Simulation summary

Mn1 Ni1 Pd1 Pt1 [#47] by optB86b-vdW → density of states N(E) averaged over approximately E_F ± 0.2 eV 0.942 states/eV per atom, avg. Fermi velocity v_F 3.098 10⁵ m/s, spin polarization around the Fermi energy 0.29 %, maximum local spin moment 3.552 Bohr magnetons
Ag5 Cu1 Sn2 [#25], +2.4% uniaxial strain along [100], other dimensions held by DFT-PBE → nearest-neighbor distance averaged over all atoms 2.929 Å, smallest first-neighbour distance of tin 2.947 Å, maximum distance from Sn to its first-shell neighbors 3.073 Å
InGaO3 [Cm] by DFT-PBEsol → theoretical minimum vertical band gap 1.267 eV; vs observed: InGaO3 (β-Ga2O3 type, C2/m): band gap = 3.3 eV (approximate)
Au2 Th1 [#191], at 3 GPa by MACE-MPA-0 (machine-learned potential) → elastic stiffness coefficient c44 27.57 GPa, Poisson's ratio (Hill) 0.383, longitudinal wave velocity of the polycrystalline aggregate 3.488 km/s, v_t (polycrystal) 1.520 km/s, elastic-constant Debye temperature T_D 181.3 K
titanium nitride by DFT-PBE → density of states N(E) averaged over approximately E_F ± 0.2 eV 0.406 states/eV per atom, avg. Fermi velocity v_F 7.270 10⁵ m/s
ZrTi2N3 [P-3m1], P3m1 order with 17% unlike pairs by DFT-PBE (remark: doubtful: it includes the strain energy of another functional's geometry) → energy difference ΔE with respect to the P-3m1 arrangement having 33% dissimilar-atom pairs 1.340 meV atom⁻¹
B1 Co1 Fe1 [#46], +0.75% biaxial strain in the (001) plane by DFT-PBEsol → magnetic moment 0.98 μB per atom
Cu4 O1 S1 [#215], -1% uniaxial strain along [111] by PBE+D3(BJ) → V/N 16.1 Å³/atom
Mo2NbN3 [P-3m1] by DFT-PBEsol → V/N 10.1 Å³/atom
Cl1 Fe2 P1 [#99], -1% uniaxial strain along [110] by DFT (LDA) → magnetic moment 1.05 μB per atom
Cd1 Mo1 O6 Te1, isolated sheet, +3% uniaxial strain in its plane, at right angles to a shortest lattice vector, other dimensions held by DFT-r2SCAN → strain energy E_s 3.067 meV atom⁻¹, uniaxial stress as force per unit width (positive for tension) 2.581 N/m
Bi2 Br2 Ge1 Zr1, isolated sheet by DFT-PBEsol → theoretical band-gap energy 0.00 eV